DFT results

hydroxylated alpha-phase Al<sub>2</sub>O<sub>3</sub> (0001) with 15.3 × 10¹⁴ bridging OH groups per cm², surface O atom (bonded to H and 2 Al, and to Ta of the adsorbate; donating 2 H bonds to O; level with the adsorbate-free surface's top heavy atom) beside the adsorbed product of the step O-H* + O-TaCl4* → (O)2TaCl3* + HCl (earlier: TaCl5 binds at O-H and loses Cl as HCl), areal coverage of 0.73 per square nanometer by r2SCAN+rVV10 (remark: the product may have lower forms) -> bond length O-H 0.98 Å, shortest bond length O-Al 1.87 Å, longest bond length O-Al 2.06 Å, bond length O-Ta (to the adsorbate) 2.21 Å, shortest hydrogen-bond length from H to its acceptor (donated to O) 2.06 Å